Simulation summary

DD-PBE0 on HSE06 geometries predicts that Ag on Si's site in diamond cubic Si in Fd-3m (charge 0, spin 1/2, about Cs symmetry, nucleus: Si with 3 Si at 2.33 to 2.35 Å and 1 Ag at 2.47 Å, with the most spin, mean of 2 alike) (remark: not the lowest state that a search found; not HSE06's ground state; may be spin-contaminated; sensitive to the k-mesh) has a ∫(ρ↑ − ρ↓) dV over the atom's Voronoi cell of 0.223 electrons. DLPNO-CCSD(T)/CBS//B3LYP-D4 plus ωB97M-V/SMD solvation gives the oxidative attack of H2O2 on the Si–Si bond of Si(OH)3–SiH3 (a cluster representing silicon) in water (1 further explicit water, etchant at 1 mol/L, multistep oxidation) (remark: this method missed its lab check) a ΔG‡ at 25 °C (maximum rise in G from the reactants or any prior minimum) of 115.7 kJ mol⁻¹ and a log10 of the per-bond transition state theory rate in s⁻¹ at 25 °C in 1 M etchant of -7.5. HSE06 ΔSCF on r2SCAN geometries predicts that an O atom (neighbours In at 2.05 Å (which has 5 O), In at 2.11 Å (6 O), In at 2.12 Å (6 O)) in amorphous In-Zn oxide (In:Zn = 5:1) (defect-free, quenched sample 1) (remark: not checked against measurements; a learned potential made the glass) has an O 1s BE shift vs. mean O BE of the defect-free film of -0.11 eV. transition-state theory on optB88-vdW//r2SCAN+rVV10 predicts that the reaction PhPO3H2 → C6H6O3P* + H* (by O-H scission, with the H going to the surface's N; PhPO3H2 = phenylphosphonic acid) on clean (100)-oriented TiN surface (1.16 nm² slab cell, gas phase at 10 Pa) (remark: r2SCAN+rVV10 missed its lab check on sticking probabilities; an upper limit; no saddle was found) has a log10 of the net rate per site in s⁻¹ at 150 °C, ignoring competing reactions of 4.3, a log10 of the net rate per site in s⁻¹ at 250 °C, ignoring competing reactions of 4.3, a log10 of the net rate per site in s⁻¹ at 350 °C, ignoring competing reactions of 4.2 and a log10 of the net rate per site in s⁻¹ at 450 °C, ignoring competing reactions of 3.9.